Crystal; Symmetry; experiment; Theory; Result
rhombohedral TaNaO3; R3m; -; r2SCAN; ε_inf 4.55
α-VNaO3; C2/c; -; r2SCAN; "ε_inf 3.17; lowest optical phonon frequency ω_opt(Γ) 61 cm⁻¹; highest zone-centre phonon wavenumber with the longitudinal-optical (LO) correction 1027 cm⁻¹; average frequency ω_avg of the polar lattice vibrations 209 cm⁻¹"
triclinic VO2F; P1; -; r2SCAN; "ε_inf 4.58; lowest optical phonon frequency ω_opt(Γ) 68 cm⁻¹; highest zone-centre phonon wavenumber with the longitudinal-optical (LO) correction 1056 cm⁻¹; average frequency ω_avg of the polar lattice vibrations 174 cm⁻¹"
AlVO4; C2/m; -; r2SCAN; ε_inf 4.75
monoclinic Hf2PtN2I4; C2/m; -; r2SCAN; ε_inf 5.76
monoclinic HfLuLiTe4; P2/m; -; r2SCAN; "ε_inf 10.61; wavenumber of the softest optical phonon 55 cm⁻¹; highest zone-centre phonon wavenumber with the longitudinal-optical (LO) correction 293 cm⁻¹; maximum refractive index n over all polarization directions 3.61; maximum principal-axis Born charge Z* for Hf 8.34 e"
trigonal TaO4Cl; P321; -; r2SCAN; ε_inf 3.65
tetragonal PbLi2GeO4; I-42m; -; r2SCAN; "ε_inf 4.35; lowest optical phonon frequency ω_opt(Γ) 90 cm⁻¹; highest zone-centre phonon wavenumber with the longitudinal-optical (LO) correction 770 cm⁻¹; average frequency ω_avg of the polar lattice vibrations 98 cm⁻¹"
trirutile MgSb2O6; -; -; r2SCAN; ε_inf 3.81
monoclinic CuGe2P3; Cc; -; r2SCAN; ε_inf 15.69
wurtzite AlN; P6_3mc; electronic permittivity 4.6; HSE06; "ε_inf 4.14; lowest optical phonon frequency ω_opt(Γ) 248 cm⁻¹; highest zone-centre phonon wavenumber with the longitudinal-optical (LO) correction 930 cm⁻¹"
trigonal Zn2MgP2; P-3m1; -; r2SCAN; "ε_inf 10.59; lowest optical phonon frequency ω_opt(Γ) 99 cm⁻¹; highest zone-centre phonon wavenumber with the longitudinal-optical (LO) correction 345 cm⁻¹"